DFT results

## Co3Y2Ge (R-3m, No. 166)
r2SCAN meta-GGA results
remark: doubtful: the cells may be in different spin or electronic states, so their differences needn't come from the stated change
density of states N(E) averaged over approximately E_F ± 0.4 eV: 1.034 states/eV per atom

## NiPdCo2 (P3m1, No. 156)
r2SCAN meta-GGA results
remark: doubtful: the average over energy may be far from the value at the Fermi level itself, and can even change the other way
density of states N(E) averaged over approximately E_F ± 0.4 eV: 0.932 states/eV per atom

## TaTi2Sc3N6 (C2/m, No. 12), neutral scandium monovacancy (site 2 of 2), 36-atom cell
DFT (PBEsol) results
density of states N(E) averaged over approximately E_F ± 0.4 eV: 0.292 states/eV per atom

## VNaCs2I6 (P-3m1, No. 164)
DFT (PBEsol) results
density of states N(E) averaged over approximately E_F ± 0.4 eV: 0.408 states/eV per atom
spin polarisation of the electronic states near the Fermi level: 98.48 %
largest local magnetic moment (spin contribution): 1.996 Bohr magnetons

## Co3Ir3Ru (P63/m, No. 176), neutral cobalt monovacancy, 28-atom cell
HSE06 hybrid DFT results
density of states N(E) averaged over approximately E_F ± 0.4 eV: 0.477 states/eV per atom
spin polarisation of the electronic states near the Fermi level: 7.63 %
M_tot per cell: 35 Bohr magnetons
largest local magnetic moment (spin contribution): 2.298 Bohr magnetons

## InPd6Fe (P4/mmm, No. 123), thallium-on-indium substitution, 1 in 4
OFR2 results
density of states N(E) averaged over approximately E_F ± 0.4 eV: 0.759 states/eV per atom
spin polarisation of the electronic states near the Fermi level: -14.87 %
M_tot per cell: 17.39 Bohr magnetons
largest local magnetic moment (spin contribution): 3.313 Bohr magnetons

## Zn3AuPd2 (P4/mmm, No. 123), silver-on-palladium substitution, 12.5% Ag
r2SCAN meta-GGA results
density of states N(E) averaged over approximately E_F ± 0.4 eV: 0.303 states/eV per atom

## RhRuCaC2 (I-4m2, No. 119), manganese-on-ruthenium substitution, 1 in 5
DFT-LDA results
density of states N(E) averaged over approximately E_F ± 0.4 eV: 0.373 states/eV per atom

## Sn4Zn3AgCa2 (C222, No. 21), germanium-on-tin substitution (site 3 of 3), 1 in 12
DFT (PBEsol) results
density of states N(E) averaged over approximately E_F ± 0.4 eV: 0.249 states/eV per atom

## Mn3VTa2 (P63/mmc, No. 194)
rSCAN results
remark: doubtful
density of states N(E) averaged over approximately E_F ± 0.4 eV: 0.789 states/eV per atom
spin polarisation of the electronic states near the Fermi level: 25.24 %
largest local magnetic moment (spin contribution): 2.180 Bohr magnetons

## Al2CuIr (Cmme, No. 67)
DFT-LDA results
density of states N(E) averaged over approximately E_F ± 0.4 eV: 0.096 states/eV per atom

## Mn3Al10 (P63/mmc), Zn substituting for Mn, 1 in 6
DFT-LDA results
density of states N(E) averaged over approximately E_F ± 0.4 eV: 0.545 states/eV per atom
spin polarisation of the electronic states near the Fermi level: -1.23 %
largest local magnetic moment (spin contribution): 0.604 Bohr magnetons

## AlB2-type yttrium disilicide, tin-on-silicon substitution, 1 in 16
N12 results
density of states N(E) averaged over approximately E_F ± 0.4 eV: 0.512 states/eV per atom

## PdCoV2 (P4/mmm, No. 123), silver-on-palladium substitution, 1 in 8
r2SCAN meta-GGA results
density of states N(E) averaged over approximately E_F ± 0.4 eV: 0.985 states/eV per atom

## CaIn3Bi2 (C2/c)
DFT (PBEsol) results
density of states N(E) averaged over approximately E_F ± 0.4 eV: 0.444 states/eV per atom

## MgIrP (P21/c), Rh substituting for Ir, 1 in 8
mBEEF results
density of states N(E) averaged over approximately E_F ± 0.4 eV: 0.204 states/eV per atom

## ordered W0.8Mo0.2GeSi (Cm, No. 8), neutral germanium monovacancy (next to 2 Ge, 3 Si and 5 W), 30-atom cell
r2SCAN meta-GGA results
density of states N(E) averaged over approximately E_F ± 0.4 eV: 0.326 states/eV per atom

## Sn3VS4Se4 (P2/m, No. 10), tellurium-on-sulfur substitution (next to 3 Sn), 1 in 8
rVV10 results
density of states N(E) averaged over approximately E_F ± 0.4 eV: 0.357 states/eV per atom
spin polarisation of the electronic states near the Fermi level: 10.77 %
M_tot per cell: 0.637 Bohr magnetons
largest local magnetic moment (spin contribution): 0.583 Bohr magnetons

## PdAu14In (Amm2), neutral Au vacancy (site 6 of 7), 32-atom cell
r2SCAN meta-GGA results
density of states N(E) averaged over approximately E_F ± 0.4 eV: 0.268 states/eV per atom

## Ba4O3 (R-3m, No. 166)
DFT (PBEsol) results
density of states N(E) averaged over approximately E_F ± 0.4 eV: 0.411 states/eV per atom

## SnHgCu2STe3 (Cm, No. 8), indium-on-mercury substitution, 1 in 4
HISS results
density of states N(E) averaged over approximately E_F ± 0.4 eV: 0.149 states/eV per atom

## hexagonal niobium diboride, gallium-on-niobium substitution, 12.5% Ga
r2SCAN meta-GGA results
density of states N(E) averaged over approximately E_F ± 0.4 eV: 0.351 states/eV per atom

## Pd3Pt3Ge2Si (P-6, No. 174), gallium-on-silicon substitution, 25% Ga
MVS results
density of states N(E) averaged over approximately E_F ± 0.4 eV: 0.241 states/eV per atom

## NbZrSb (Pnma, No. 62)
r2SCAN meta-GGA results
density of states N(E) averaged over approximately E_F ± 0.4 eV: 0.453 states/eV per atom

## Fe2Co3Ni4 (C2/m), Mn substituting for Ni (next to 5 Co, 2 Fe and 5 Ni), 1 in 16
DFT (PBEsol) results
density of states N(E) averaged over approximately E_F ± 0.4 eV: 1.126 states/eV per atom
spin polarisation of the electronic states near the Fermi level: -44.14 %
M_tot per cell: 51.85 Bohr magnetons
largest local magnetic moment (spin contribution): 2.665 Bohr magnetons

## Zr5Ti5Ge6 (Amm2), neutral Zr vacancy (next to 5 Ge, 5 Ti and 5 Zr), 32-atom cell
r2SCAN+SOC results
density of states N(E) averaged over approximately E_F ± 0.4 eV: 0.611 states/eV per atom

## Ca2ZrPd9 (P4/mmm), neutral Ca vacancy, 24-atom cell
r2SCAN+SOC results
density of states N(E) averaged over approximately E_F ± 0.4 eV: 0.717 states/eV per atom

## AuNi4Tb (F-43m, No. 216)
PBEsol+SOC results
density of states N(E) averaged over approximately E_F ± 0.4 eV: 1.793 states/eV per atom
largest local magnetic moment (spin contribution): 5.840 Bohr magnetons
maximum absolute local orbital moment: 1.185 Bohr magnetons

## Ta3ZrC4 (I4/mmm, No. 139), neutral zirconium monovacancy, 32-atom cell
DFT (PBEsol) results
density of states N(E) averaged over approximately E_F ± 0.4 eV: 0.252 states/eV per atom

## La2Pt3Ga4Al (P-4m2)
r2SCAN+SOC results
density of states N(E) averaged over approximately E_F ± 0.4 eV: 0.529 states/eV per atom

## Ni3Pt4Fe2 (C2/m, No. 12), neutral nickel monovacancy (next to 4 Fe and 8 Pt), 36-atom cell
DFT (PBEsol) results
density of states N(E) averaged over approximately E_F ± 0.4 eV: 1.054 states/eV per atom
spin polarisation of the electronic states near the Fermi level: -29.22 %
M_tot per cell: 35.72 Bohr magnetons
largest local magnetic moment (spin contribution): 3.070 Bohr magnetons

## antiperovskite tetracobalt nitride, zinc-on-cobalt substitution (12-fold site), 1 in 32
DFT (PBEsol) results
density of states N(E) averaged over approximately E_F ± 0.4 eV: 1.140 states/eV per atom
spin polarisation of the electronic states near the Fermi level: -67.12 %
M_tot per cell: 46.41 Bohr magnetons
largest local magnetic moment (spin contribution): 1.951 Bohr magnetons